Computed values

KCuF4 [C2/m] / r2SCAN / largest local moment: 1.10 μ_B / μ_0M: 0.00 T / energy of the lowest non-ferromagnetic order relative to the ferromagnetic state: -305.7 meV per magnetic atom
TiGe2O6 [#136] / r2SCAN / cell volume per atom: 9.7 Å³ per atom
Cu3Au-type Ir3Hf / PBE / calculated band-gap energy: 0.00 eV
bismuth selenide (Bi2Se3) [#12] / HSE06+D3 / calculated band-gap energy: 0.72 eV; vs measured: Bi2Se3 (tetradymite, R-3m): band gap 0.27 eV (298 K)